r²SCAN gives L11 NiCu (remark: doubtful: it includes the strain energy of another functional's geometry) a formation energy of 0.05 eV per atom. When Ge2SbInTe5 (trigonal, P-3m1) is measured, the density is 6.4356 g/cm³ (X-ray density from lattice parameters). r2SCAN+rVV10 gives Ge2SbInTe5 (P3m1) (P3m1 order with 20% unlike pairs) a lattice constant a of 4.239 Å, a lattice constant c of 17.00 Å, a density of 6.400 g/cm³ and a mean distance to the nearest neighbour of 2.943 Å. rev-vdW-DF2 gives PbBr2 (Cmce) (remark: doubtful: a label or description may not fit the structure that was computed) a longest distance from Pb to its first shell of neighbours of 3.060 Å. PET-MAD-S 1.6 (machine-learned potential) gives ScLiSn (F-43m) a volume of 20.9 Å³ per atom.